DFT results

Crystal; System; Method; Remark; Result
bare (111) face of copper; "reaction [C5H7O2]* + HfCp(NMe2)3 → NMe2* + [C5H7O2]Hf(C5H5)(NMe2)2* (HfCp(NMe2)3 = (cyclopentadienyl)tris(dimethylamido)hafnium) at a full inhibitor layer of acetylacetone (enol) (bound by Hacac → C5H7O2* + ½ H2; 2.7 per nm²), less one molecule per cell,, 1.48 nm² supercell"; r2SCAN+rVV10; an unconfirmed saddle; "partial charge of the reacting Cu atom at the transition state from Bader analysis 0.22 e; partial charge of the reacting O atom at the transition state from Bader analysis -1.27 e; partial charge of the reacting Hf atom at the transition state from Bader analysis 2.42 e; partial charge of the reacting N atom at the transition state from Bader analysis -1.07 e"
Cu2O(100) with 5.6 bridging OH per nm² (a model of copper's native oxide); "reaction HfCl4 → HfCl3* + Cl* at a full inhibitor layer of (dimethylamino)trimethylsilane (bound by SiMe3(NMe2) + H* → SiC3H9* + C2H7N; 2.8 per nm²), 1.43 nm² cell"; r2SCAN+rVV10; -; "partial charge of the reacting Cu atom at the transition state from Bader analysis 0.60 e; partial charge of the reacting O atom at the transition state from Bader analysis -1.19 e; partial charge of the reacting Hf atom at the transition state from Bader analysis 2.43 e; partial charge of the reacting Cl atom at the transition state from Bader analysis -0.67 e"